compound, symmetry, functional, cell volume per atom [A^3/atom]
PtPd3V4, Fmm2, SOGGA, 13.6